Calculated properties

amorphous InGaZnO4 with a low mass density of 5.53 g cm⁻³, Ga atom (bonded to 5 O at 1.88 to 2.29 Å), defect-free, melt-quenched sample 4; DFT (r2SCAN) (remark: such values missed their lab check; a learned potential made the glass); ⁷¹Ga C_Q: 6.6 MHz; ηQ: 0.55